Computed values

a-SiO<sub>2</sub> (4.1 OH/nm²), reaction O-[C5H10F3Si]* + HfCl4 → O-HfCl3* + [C5H10F3Si]Cl at a full inhibitor layer of (dimethylamino)dimethyl(3,3,3-trifluoropropyl)silane (bound by SiMe2(C2H4CF3)(NMe2) + H* → SiC5H10F3* + C2H7N; 2.1 per nm²), less one molecule per cell,, slab cell with a surface area of 1.45 nm² by rev-vdW-DF2//r2SCAN+rVV10 (remark: not checked against measurements; one patch of a glass that a learned potential made; the slab has a lower form) → E<sub>TS</sub> relative to the separated reactants 0.55 eV, activation barrier from the adsorbed state 1.26 eV, energy of the adsorbed products relative to the separated reactants -0.57 eV, reaction energy between isolated reactants and isolated products -0.07 eV
pristine W(110), reaction Mo(cht)(CO)3 → C10H7MoO3* + H* (by C-H scission; Mo(cht)(CO)3 = tricarbonyl(cycloheptatriene)molybdenum) at a full inhibitor layer of butanethiol (bound by BuSH → C4H9S* + ½ H2; 6.1 per nm²), slab cell with a surface area of 1.48 nm² by rev-vdW-DF2//r2SCAN+rVV10 (remark: not checked against measurements; from a constrained structure, not a true saddle; the inhibitors move aside, over an unknown barrier) → E<sub>TS</sub> relative to the separated reactants 7.28 eV, E<sub>TS</sub>(inhibited) − E<sub>TS</sub>(uninhibited), each at its best site 12.53 eV
a-HfO<sub>2</sub> (6.7 OH/nm²), reaction O-H* + ZnEt2 → O-ZnEt* + C2H6 (ZnEt2 = diethylzinc) at a full inhibitor layer of aniline (bound by aniline + OH* → C6H6N* + H2O; 4.2 per nm²), 1.19 nm² supercell, gas pressure 10 Pa by transition-state theory on HSE06-D3(BJ)//r2SCAN+rVV10 (remark: not checked against measurements; one patch of a glass that a learned potential made; with estimated vibrations) → log10 of the net rate per site in s⁻¹ at 150 °C, for this reaction in the absence of competing ones -11.6, log10 of the net rate per site in s⁻¹ at 250 °C, for this reaction in the absence of competing ones -9.7, log10 of the net rate per site in s⁻¹ at 350 °C, for this reaction in the absence of competing ones -8.4
Cu2O(100) with 5.6 bridging OH per nm² (a model of copper's native oxide), carrying the product of O-H* + RuCpEt(CO)2 → O-RuEt(CO)2* + CpH, reaction RuEt(CO)2* + H2 → RuH(CO)2* + C2H6, slab cell with a surface area of 1.43 nm² by rev-vdW-DF2//r2SCAN+rVV10 (remark: not checked against measurements; its electronic state is in doubt; the path was followed in a higher electronic state; the precursor's own reaction is doubtful) → energy of the adsorbed products relative to the separated reactants 0.30 eV, desorption energy of the gaseous by-product 0.27 eV
pristine Mo(110), MoCl5 adsorbed on a full inhibitor layer of hexanethiol (bound by HexSH → C6H13S* + ½ H2; 5.9 per nm²), less one molecule per cell,, slab cell with a surface area of 1.54 nm² by r2SCAN+rVV10 (remark: it binds more strongly between the inhibitors; the adsorbed precursor is ionized, so this holds only at about one per cell; the reference layer relaxed to a lower form) → shortest distance from the molecule's Cl to an inhibitor's H 2.79 Å, precursor Mo height relative to the top of the undisturbed layer (highest heavy atom) 2.2 Å, Bader net charge of the adsorbate -0.66 e
pristine Ru(0001), bis(cyclopentadienyl)dimethylhafnium adsorbed on a full inhibitor layer of butanethiol (bound by BuSH → C4H9S* + ½ H2; 5.7 per nm²), slab cell with a surface area of 1.57 nm² by r2SCAN+rVV10 (remark: not checked against measurements) → adsorption energy for molecular (undissociated) adsorption, negative if favourable -0.56 eV
amorphous MoO<sub>3</sub> slab with a surface OH density of 4.1 per nm², modeling the native oxide on molybdenum, reaction Ru(EtCp)2 → C14H17Ru* + H* (by C-H scission, and then H2O leaves to the gas; Ru(EtCp)2 = bis(ethylcyclopentadienyl)ruthenium) at a full inhibitor layer of 3-hexyne (bound by hexyne + H* → C6H11*; 2.7 per nm²), less one molecule per cell,, 1.46 nm² supercell, gas pressure 10 Pa by transition-state theory on HSE06-D3(BJ)//r2SCAN+rVV10 (remark: not checked against measurements; from a constrained structure, not a true saddle; one patch of a glass that a learned potential made; with estimated vibrations) → Arrhenius activation energy for reaction from the adsorbed state (250 °C) 1.28 eV, log10 of the rate constant from the adsorbed state in s⁻¹ at 250 °C 1.3, log10(k<sub>rev</sub>/s⁻¹) at 250 °C 1.3, log10 of the reactive sticking probability at 250 °C -10.0
pristine Cu(111), reaction HfCp2Me2 → Hf(C5H5)2Me* + Me* (HfCp2Me2 = bis(cyclopentadienyl)dimethylhafnium) at a full inhibitor layer of acetic acid (bound by AcOH → C2H3O2* + ½ H2; 6.7 per nm²), less one molecule per cell,, 1.48 nm² supercell, gas pressure 10 Pa by transition-state theory on rev-vdW-DF2//r2SCAN+rVV10 (remark: not checked against measurements; an unconfirmed saddle; the inhibitors move aside, over an unknown barrier; the product can fall back, so it assumes a further step that takes 1 s; with estimated vibrations) → log10 of the net rate per site in s⁻¹ at 150 °C, for this reaction in the absence of competing ones -24.4, log10 of the net rate per site in s⁻¹ at 250 °C, for this reaction in the absence of competing ones -22.5, log10 of the net rate per site in s⁻¹ at 350 °C, for this reaction in the absence of competing ones -21.1
pristine Pt(111), tricarbonyl(trimethylenemethane)ruthenium adsorbed on a full inhibitor layer of 3-hexyne (bound by hexyne → C6H9* + ½ H2; 3.0 per nm²), less one molecule per cell,, 1.67 nm² supercell, gas pressure 10 Pa by transition-state theory on optB88-vdW//r2SCAN+rVV10 (remark: not checked against measurements; it binds more strongly between the inhibitors; rates may be too high at low temperature; with estimated vibrations) → log10 θ<sub>eq</sub> of the intact molecule at 250 °C, neglecting reactions -13.3
OH-terminated hexagonal La<sub>2</sub>O<sub>3</sub>(0001) at a coverage of 10.0 OH nm⁻², bis(ethylcyclopentadienyl)ruthenium adsorbed on a full inhibitor layer of butanethiol (bound by BuSH + OH* → C4H9S* + H2O; 5.8 per nm²), less one molecule per cell,, slab cell with a surface area of 1.20 nm² by HSE06-D3(BJ)//r2SCAN+rVV10 (remark: not checked against measurements; the slab has a lower form; the surface has many forms, and lower ones may exist) → adsorption energy for molecular (undissociated) adsorption, negative if favourable -0.80 eV
amorphous TiO<sub>2</sub> surface with OH groups at a density of 4.1 nm⁻², following the adsorption step Ru(PhEt)(Et-chd) + O-H* → O-Ru(PhEt)(Et-chd·H)*, reaction Ru(PhEt)(Et-chd·H)* + H2 → RuH(PhEt)(Et-chd·H)* + H* (with that H on an atom that held the fragment), 1.46 nm² supercell, gas pressure 10 Pa by transition-state theory on r2SCAN+rVV10 (remark: not checked against measurements; a lower path may exist; a product has no bond to the surface, and might desorb; one patch of a glass that a learned potential made; other bonds change too; the precursor's own reaction is doubtful; with estimated vibrations) → log10(k<sub>rev</sub>/s⁻¹) at 250 °C 1.1
bare TiN(100), tricarbonyl(trimethylenemethane)ruthenium adsorbed on a full inhibitor layer of phenol (bound by phenol → C6H5O* + ½ H2; 5.6 per nm²), less one molecule per cell,, 1.78 nm² cell by transition-state theory on rev-vdW-DF2//r2SCAN+rVV10 (remark: not checked against measurements; with estimated vibrations) → Arrhenius E<sub>a</sub> for molecular desorption at 250 °C 0.60 eV, common logarithm of k<sub>des</sub> in s⁻¹ for the molecularly adsorbed species leaving intact at 150 °C 10.3, common logarithm of k<sub>des</sub> in s⁻¹ for the molecularly adsorbed species leaving intact at 250 °C 11.7, common logarithm of k<sub>des</sub> in s⁻¹ for the molecularly adsorbed species leaving intact at 350 °C 12.7